Formula	Symmetry	System	Functional	Remark	Result
Sc4As3Se	Pm-3m	-	DFT (LDA)	without LO-TO splitting	highest Γ-point phonon frequency 266 cm⁻¹
Cs2Li4BrCl5	I-42m	-	DFT-PBEsol	-	static εr 6.0
ZrNbBi	I4/mmm	-	DFT (r2SCAN)	-	calculated electronic band gap 0.00 eV
cubic Ra2LaPO6	#225	-	B1WC	-	calculated min. direct gap 5.893 eV
monoclinic Te3SeO8	#5	P = 2 GPa	PET-MAD-S 1.6 (machine-learned potential)	without LO-TO splitting	highest Γ-point phonon frequency 812 cm⁻¹
TaTiGe	P-62m	on the lattice of ZrTiGe	DFT (r2SCAN)	-	average distance from each atom to its closest neighbor 2.698 Å; average nearest-neighbor distance at the 11-coordinate Ta site 3.003 Å
rhombohedral B5P3NSb	#160	-	OFR2	-	density of states within about 0.2 eV of the Fermi energy 0.054 states/eV per atom
monoclinic AgCdAlS3	#8	-	hybrid DFT (HSE06)	-	mass per unit volume 4.174 g/cm³; average distance from each atom to its closest neighbor 2.342 Å; unit-cell edge length a 13.32 Å; unit cell dimension b 3.897 Å; c lattice constant 5.858 Å; β (conventional cell) 116.0 deg
tetragonal Mg3Sc4Ir	#123	-	SevenNet-l3i5 (machine-learned potential)	-	G_VRH 15.40 GPa; VRH Young's modulus 41.62 GPa; elastic stiffness c11 74.65 GPa; elastic stiffness c12 51.22 GPa; elastic stiffness c13 45.79 GPa; elastic stiffness c33 41.50 GPa
trigonal ordered AlAs0.25Sb0.75	#156	ε_[0001] = -1.5%, uniaxial	DFT (r2SCAN)	-	unit-cell edge length a 4.284 Å; c lattice constant 13.88 Å; mass per unit volume 4.126 g/cm³; average distance from each atom to its closest neighbor 2.585 Å; shortest center-to-vertex distance in the As coordination polyhedron 2.461 Å; longest As–X distance (X = first-shell neighbor) 2.568 Å
Ti4Ru3In	P4/mmm	-	hybrid DFT (HSE06)	-	calculated electronic band gap 0.00 eV
tetragonal Al2ScSn	#123	-	rSCAN	-	calculated electronic band gap 0.00 eV